First-principles data

rutile TiO₂ codoped with 1 Ga_Ti and 1 P_Ti per 16 f.u., lowest arrangement found, stress-free, space group P1, the ideal rutile cell's axes a ≤ b by GGA-PBEsol (remark: not checked against measurements; the rutile cell can't hold a distortion that may lower it; the cell is polar, so this may be a frozen ferroelectric's response; undoped rutile TiO2 comes out much too soft; includes local shifts around the defects) → ionic polarization from formal charges 13.4 μC/cm²
rutile TiO2 with 1 In for Ti and 1 F for O in 16 formula units, lowest arrangement found, stress-free, space group Cm, the ideal rutile cell's axes a ≤ b by r2SCAN+rVV10 (remark: not checked against measurements; functionals disagree on how polar it is; the cell is polar, so this may be a frozen ferroelectric's response; undoped rutile TiO2 comes out much too soft; includes local shifts around the defects) → ionic polarization from formal charges 6.3 μC/cm²
rutile TiO2 with 3 B for Ti and 1 interstitial B in 16 formula units, lowest arrangement found, stress-free, space group P1, the ideal rutile cell's axes a ≤ b by r2SCAN+rVV10 (remark: not checked against measurements; the rutile cell can't hold a distortion that may lower it; the cell is polar, so this may be a frozen ferroelectric's response; undoped rutile TiO2 comes out much too soft; includes local shifts around the defects) → ionic polarization from formal charges 38.9 μC/cm²
perovskite compound KNbO₃, (110) film at -2% biaxial strain, space group Amm2, pseudocubic axes a ≤ b by GGA-PBEsol (remark: not checked against measurements; the cell is polar, so this may be a frozen ferroelectric's response) → ionic polarization from formal charges 25.3 μC/cm²
superlattice of alternating rutile TiO₂ and SnO₂ layers in the (100) orientation, 7 and 1 cation planes in turn, stress-free, space group P2/m, the ideal rutile cell's axes by r2SCAN+rVV10 (remark: not checked against measurements; the rutile cell can't hold a distortion that may lower it; functionals disagree on whether it's polar; undoped rutile TiO2 comes out much too soft) → ionic polarization from formal charges 0.0 μC/cm²
Ruddlesden-Popper Sr₅Ti₄O₁₃ supercell (2 f.u.) in which Sn replaces 1 of the Ti atoms, stress-free, space group P1, the ideal Ruddlesden-Popper cell's axes a ≤ b by GGA-PBEsol (remark: not checked against measurements; functionals disagree on whether it's polar; the cell is polar, so this may be a frozen ferroelectric's response; includes local shifts around the defects) → ionic polarization from formal charges 1.6 μC/cm²
perovskite-type SrTiO₃ in which sodium replaces 1 of the strontium atoms and niobium replaces 1 of the titanium atoms in 8 formula units, one quasi-random cell, stress-free, space group Cm, pseudocubic axes a ≤ b ≤ c by GGA-PBEsol (remark: not checked against measurements; the cell is polar, so this may be a frozen ferroelectric's response; omits the quantum motion that keeps real SrTiO3 non-polar; includes local shifts around the defects) → ionic polarization from formal charges 15.9 μC/cm²
perovskite-type BaTiO₃ in which neodymium replaces 2 of the barium atoms and aluminum replaces 2 of the titanium atoms in 8 formula units, one quasi-random cell, stress-free, space group Cm, pseudocubic axes a ≤ b ≤ c by r2SCAN+rVV10 (remark: not checked against measurements; the cell is polar, so this may be a frozen ferroelectric's response; includes local shifts around the defects) → ionic polarization from formal charges 11.0 μC/cm²